Simulation summary

r2SCAN predicts that vanadium ruthenium cobalt silicide (VRuCoSi3) [R3m] has a lattice constant a of 3.826 Å and a lattice constant c of 19.83 Å.
rVV10 gives silicon replacing arsenic (next to 3 Se) in As2SSe2 [P-1] (1 out of 12) a substitution energy of 0.08 eV.
GW (G0W0 from r²SCAN) gives ordered CsKTe0.25Se0.75 [I4mm] a calculated band gap of 3.61 eV.
r2SCAN predicts that vanadium ruthenium germanide (V12RuGe3) [Pmmm] has a density of states within about 0.4 eV of the Fermi level of 0.936 states/eV per atom.
OFR2 predicts that Sn substituting for Al (site 3 of 4) in Ti3Al7 [P-1] (1 in 21) has a density of states within about 0.4 eV of the Fermi level of 0.475 states/eV per atom.
PBEsol gives cobalt replacing germanium in scheelite-type HfGeO4 (1 out of 8) a net spin moment of the cell of 5 μB and a largest spin moment on one atom of 2.977 μB.
PBEsol predicts that a neutral zirconium antisite on the hafnium site in ordered Hf0.5Zr0.5GeO4 [Pm] (pure-element reservoirs, 48-atom supercell) (remark: doubtful: the cell isn't fully relaxed) has a formation energy of 0.24 eV.
r²SCAN+D3(BJ) predicts that the (11-20) surface of HfTiPd4Al2 [P-6m2] (8.4 Å film) has a density of states within about 0.2 eV of the Fermi level of 0.678 states/eV per atom.
N12 gives Ag3Au5Ga6 intermetallic [Amm2] a density of states within about 0.4 eV of the Fermi level of 0.349 states/eV per atom.
HSE06 gives a (100) slab of yttrium cobalt germanide (YCo2Ge2) [P4/nmm] (4.0 Å thick film) a work function of 4.08 eV.
HSE06+D3 predicts that a sheet of ZrSnS2Se2 [C2/m] (3 layers) has an electron affinity of 6.05 eV.
EAM (force field) gives Ni3Fe2Cu3 intermetallic [Cmmm] a bulk modulus of 131 GPa.
PBEsol predicts that cadmium mercury oxide (Cd2HgO3) [Imm2] (remark: without LO-TO splitting) has a highest zone-center phonon of 447 cm⁻¹.
r2SCAN predicts that aluminum replacing silicon (site 2 of 2) in calcium palladium silicide (CaPd3Si2) [Imm2] (1 out of 12) has a density of states within about 0.4 eV of the Fermi level of 0.339 states/eV per atom.
PBEsol gives the (100) surface of V5Al2 [C2/m] (9.1 Å film) a work function of 3.95 eV.
PBEsol gives a (110) slab of Heusler GdPd2In (4.8 Å thick film) (remark: doubtful) a density of states within about 0.2 eV of the Fermi level of 1.059 states/eV per atom.